First-principles data

With HSE12s, we obtain for Ta on the Ti site in tetragonal TiNbCo4Al2 (P-4m2) (1 in 4) a density of states within about 0.4 eV of the Fermi energy of 0.600 states/eV per atom.
Calculations on cubic TiMoMn4 (F-43m) with DFT-LDA yield a density of states within about 0.4 eV of the Fermi energy of 1.461 states/eV per atom.
With HSEsol, we obtain for tetragonal La2VPt3Si4 (P-4m2) a density of states within about 0.4 eV of the Fermi energy of 0.348 states/eV per atom, a spin polarisation near the Fermi level of -4.74 % and a largest local magnetic moment (spin contribution) of 2.318 Bohr magnetons.
With HISS, we obtain for monoclinic Sc3PdGe3 (C2/m) a density of states within about 0.4 eV of the Fermi energy of 0.305 states/eV per atom.